SevenNet-l3i5 (machine-learned potential) gives Ti3NbSi2 [Cmmm, #65] a bulk modulus of 137 GPa.
mBEEF gives W6PtAg [Pm-3, #200] an energy of formation of 0.26 eV/atom.